| compound | symmetry | system | theory | remark | result |
|---|---|---|---|---|---|
| magnesium tetraboride | Pnma, No. 62 | - | mBJ | - | hole effective mass (harmonic mean over directions) 0.290 mₑ |
| C$_{16}$H$_8$F$_6$O$_6$S$_2$ | P$\bar{1}$, No. 2 | at 1.5 GPa | r2SCAN+D3(BJ) | doubtful | hole effective mass (harmonic mean over directions) 2.104 mₑ |
| barium zirconium titanium oxide (Ba$_3$ZrTi$_2$O$_9$) | Amm2, No. 38 | -0.5% biaxial strain in the (001) plane | LAK | doubtful | hole effective mass (harmonic mean over directions) 1.442 mₑ |
| Sr$_3$In$_3$Ge$_2$TaO$_{14}$ | P321, No. 150 | - | WC | doubtful | hole effective mass (harmonic mean over directions) 4.172 mₑ |
| MgMn2O8 | P-3m1 | - | HLE17 | doubtful | hole effective mass (harmonic mean over directions) 4.096 mₑ |
| KAu2P | I-42d | +0.75% biaxial strain in the (001) plane | DFT-PBEsol | - | hole effective mass (harmonic mean over directions) 0.203 mₑ; strain energy E$_s$ 0.234 meV atom⁻¹; average of the two in-plane principal stresses (tension taken as positive) 0.187 GPa |
| magnesium cadmium mercury sulfide (MgCd$_2$HgS$_4$) | I$\bar{4}$2m, No. 121 | - | revTPSS | - | hole effective mass (harmonic mean over directions) 0.470 mₑ; 50th-percentile optical transition energy 5.662 eV |
| Sr4TeSe3 | Imma | - | DFT-r2SCAN | - | hole effective mass (harmonic mean over directions) 0.451 mₑ; ΔE relative to the P4/mmm configuration -1.435 meV atom⁻¹ |
| rubidium yttrium thallium selenide (RbY$_2$TlSe$_4$) | P$\bar{6}$m2, No. 187 | +2% biaxial strain in the (11-20) plane | DFT-r2SCAN | - | hole effective mass (harmonic mean over directions) 0.687 mₑ; strain energy E$_s$ 5.797 meV atom⁻¹; average of the two in-plane principal stresses (tension taken as positive) 1.556 GPa |
| LiHg2InSe2S2 | P-4 | +2% biaxial strain in the (001) plane | mBEEF | - | hole effective mass (harmonic mean over directions) 0.398 mₑ |
| Ba$_4$SbAsBr$_2$ | I$\bar{4}$m2, No. 119 | - | AM05 | - | hole effective mass (harmonic mean over directions) 0.439 mₑ |
| C$_6$H$_5$I$_2$N | P2$_1$2$_1$2$_1$, No. 19 | +2% biaxial strain in the (010) plane | PBEsol+D3 | - | hole effective mass (harmonic mean over directions) 3.940 mₑ |
| MgAlGaHfO$_6$ | R3, No. 146 | - | DFT-r2SCAN | doubtful | hole effective mass (harmonic mean over directions) 2.756 mₑ |
| potassium iron aluminum hydride (KFeAlH$_6$) | P312, No. 149 | - | DFT-HSE06 | doubtful | hole effective mass (harmonic mean over directions) 9.075 mₑ |
| C$_6$H$_6$S$_6$ | P2$_1$/c, No. 14 | at 6 GPa | vdW-DF-cx | doubtful | hole effective mass (harmonic mean over directions) 1.835 mₑ |
| stannic fluoride | C2/c, No. 15 | - | r2SCAN+D3(BJ) | doubtful | hole effective mass (harmonic mean over directions) 2.512 mₑ |